First-principles data

r²SCAN+rVV10 with HSE06 band edges run on Zn2TeSe (space group Cm), Te on Se's site, site 2a at 0.93 0 0.29, in the growth that favours it most finished: formation energy (charge 0, Fermi level at VBM) = -0.07 eV